Crystal	Case	Method	Remark	Result
an adlayer of atomic Ru on Ru(10-11)	0.93 nm² cell	rev-vdW-DF2	lies above a mixture of thinner and denser layers in rev-vdW-DF2	work function at an adsorbate density of 11.9 nm⁻² 4.99 eV; average Bader charge per adsorbate at a coverage of 11.9 nm⁻² -0.05 e
adlayer of OH on the Si termination of CoSi2(111)	lateral cell area: 1.12 nm²	rev-vdW-DF2	-	work function at an adsorbate density of 0.9 nm⁻² 5.08 eV; average Bader charge per adsorbate at a coverage of 0.9 nm⁻² -0.79 e
CO/Rh(111)	lateral cell area: 1.01 nm²	rev-vdW-DF2	lies above a mixture of thinner and denser layers in rev-vdW-DF2	work function at an adsorbate density of 13.9 nm⁻² 7.06 eV; average Bader charge per adsorbate at a coverage of 13.9 nm⁻² -0.15 e
an adlayer of BH on Ir(211)	1.09 nm² cell	rev-vdW-DF2	-	work function at an adsorbate density of 11.0 nm⁻² 5.70 eV; average Bader charge per adsorbate at a coverage of 11.0 nm⁻² 0.24 e; work function at an adsorbate density of 16.4 nm⁻² 5.23 eV; average Bader charge per adsorbate at a coverage of 16.4 nm⁻² 0.24 e; work function at an adsorbate density of 18.3 nm⁻² 5.08 eV; average Bader charge per adsorbate at a coverage of 18.3 nm⁻² 0.22 e